First-principles data

Within PBEsol, chalcopyrite CdGeAs2 [I-42d, no. 122] is found to have a unit-cell edge length a of 5.963 Å and a unit-cell parameter c of 11.28 Å. Measurements on it find a = 5.943 Å.
tetragonal Mn3GeC [I4/mcm, no. 140] was studied in PBEsol (remark: doubtful), where its DOS within ~0.4 eV of EF equals 0.657 states/eV per atom, its spin polarization around the Fermi energy equals -0.90 % and its maximum local spin moment equals 1.711 μ_B.
a rhombohedral Ta2W3(0001) slab [R-3m, no. 166] (d_slab = 13.9 Å) was studied in PBEsol, where its work function Φ equals 4.1 eV.
Within r2SCAN+D3(BJ), the Sb(P) defect (site 1 of 4) in monoclinic Ga5AlP4As2 [Pm, no. 6] (1 of 8 replaced) is found to have a substitutional energy of 1.1 eV.
Within LDA, RbAg2Cl3 [Immm] is found to have a direction-averaged hole mass mh (harmonic mean) of 1.041 m_e.
Within r2SCAN, Ba2ZrPdO6 [Fm-3m] is found to have a unit-cell edge length a of 8.191 Å.
a monoclinic Ti2Ru5Al3(110) slab [P2/m, no. 10] (d_slab = 5.5 Å) was studied in HISS, where its DOS within ~0.2 eV of EF equals 0.301 states/eV per atom.
Within optPBE-vdW, the P(Ga) defect in hexagonal YGaO3 [P63cm, no. 185] (1 of 6 replaced) is found to have a substitutional energy of 2.2 eV.
Within MACE-MPA-0 (machine-learned potential), the (100) surface of perovskite LuGaO3 [Pnma] (5.5 Å film) is found to have a surface energy of 1.2 J/m^2.
monoclinic Sb6TeSe3 [Pm, no. 6] was studied in PET-MAD-S 1.6 (machine-learned potential), where its heat of formation equals -0.1 eV/atom.
Within LDA, a trigonal Ti4Nb3Pt2(0001) slab [P-3m1, no. 164] (d_slab = 8.4 Å) is found to have a DOS within ~0.2 eV of EF of 1.890 states/eV per atom.
Within HSEsol, a trigonal CuPd6AuSn4(10-10) slab [P-3m1, no. 164] (d_slab = 11.7 Å) is found to have a calculated VBM–CBM gap of 0.0 eV.
Within HSE06, the neutral Ti(i) defect in trigonal TiWP2 [P-3m1, no. 164] (supercell size: 36 atoms, reference: pure elements) (remark: doubtful: it includes the strain energy of another functional's geometry) is found to have a formation energy of 2.9 eV.
M'-YTaO4 [P2/c] was studied in GW (G0W0 from r2SCAN), where its E_onset (α = 10 μm⁻¹) equals 6.601 eV, its reflectance at 589 nm equals 11.59 %, its n at 589 nm equals 2.032, its imaginary refractive index (589 nm) equals 0.000, its n at 193 nm equals 2.718 and its imaginary refractive index (193 nm) equals 0.035.
The neutral N(i) defect in trigonal ZrNb2MoN4 [P3m1, no. 156] (supercell size: 32 atoms, reference: pure elements) was studied in PBEsol, where its formation energy equals 3.2 eV.
Within HSE06, hexagonal Co6HfGe4 [P-6m2, no. 187] is found to have a cell volume per atom of 12 Å3/atom.
Within PBEsol, the neutral H(i) defect in trigonal TaNbMo5P7 [P3m1, no. 156] (supercell of 42 atoms) is found to have a DOS within ~0.4 eV of EF of 0.411 states/eV per atom.
tetragonal AgIn2PTe2 [I-4m2, no. 119] was studied in PBEsol (remark: doubtful: it relaxed to a cell whose proportions differ from the given one's by over 8%), where its GH equals 17.71 GPa, its isotropic Young's modulus in the Voigt–Reuss–Hill (VRH) scheme equals 47.60 GPa, its VRH Poisson's ratio equals 0.344, its polycrystalline longitudinal elastic wave velocity vl equals 3.613 km/s, its polycrystalline transverse sound velocity equals 1.763 km/s and its Debye temperature derived from elastic moduli equals 189.1 K.
A 2D slab of monoclinic PdZrMoSe6 [Cm, no. 8] (layer count 1) was studied in rVV10, where its cleavage energy equals 0.5 J/m^2.
Sn substituting for Cd in wurtzite CdS [P63mc] (1 in 24) was studied in r2SCAN+D3(BJ)-ATM, where its substitutional energy equals 1.6 eV.
Within PBEsol, orthorhombic Cs4CdHgTe4 [I222, no. 23] (remark: doubtful) is found to have a direction-averaged hole mass mh (harmonic mean) of 1.178 m_e.
A vanadium-for-Sc substitution (13-fold site) in tetragonal Sc5P4O [I4, no. 79] (1 of 15 replaced) was studied in r2SCAN, where its substitutional energy equals 2.1 eV.
The Ti(Sc) defect (site 3 of 3) in tetragonal Sc5Pt4Sn [P4/mmm, no. 123] (1 of 20 replaced) was studied in PBEsol (remark: doubtful), where its substitutional energy equals 1.0 eV.
Within r2SCAN, tetragonal Ti4IrCo [P4/mmm, no. 123] is found to have a net magnetic moment μ of 0.1 μ_B/atom.
A (10-10)-oriented film of MoPd5 (~8 Å slab cut parallel to {11-20} of the hexagonal parent structure, with Pt occupying the outermost Pd sites) was studied in PBEsol, where its mean nearest-neighbour distance equals 2.673 Å, its thickness d from the bottommost to the topmost atom equals 6.717 Å and its nearest-neighbour distance from a substitution site to the rest of the slab equals 2.651 Å.
Within vdW-DF3-opt1, a 2D slab of rhombohedral TiVSnS6 [R3, no. 146] (layer count 1) (remark: doubtful: it includes the strain energy of another functional's geometry) is found to have a heat of formation of -0.9 eV/atom.
The neutral V(O) defect (site 5 of 5) in gamma-PbGe4O9 (supercell of 28 atoms) was studied in optB88-vdW, where its calculated largest gap near EF equals 2.372 eV and its calculated energy of the lowest unoccupied state relative to the highest occupied state equals 2.372 eV.
The neutral Al(Yb) defect in trigonal YbAl2Ge2 [P-3m1, no. 164] (supercell of 30 atoms) was studied in PBEsol, where its DOS within ~0.4 eV of EF equals 2.079 states/eV per atom.
Within HSE06, the Au(Ir) defect (site 1 of 2) in tetragonal Ti2MnIr2NiAl2 [P-4m2, no. 115] (1 of 8 replaced) is found to have a DOS within ~0.4 eV of EF of 0.228 states/eV per atom.
The neutral Se(Pb) defect in monoclinic Cs2SrPb2Se4 [C2/m, no. 12] (supercell of 27 atoms) was studied in HISS+SOC, where its calculated largest gap near EF equals 1.851 eV and its calculated energy of the lowest unoccupied state relative to the highest occupied state equals 1.851 eV.
Ti2InN MAX phase was studied in optB88-vdW, where its DOS within ~0.4 eV of EF equals 0.546 states/eV per atom.
a rhombohedral Co2Al3(10-11) slab [R-3m, no. 166] (d_slab = 9.4 Å) was studied in HSE12, where its net magnetic moment μ equals 0.6 μ_B/atom.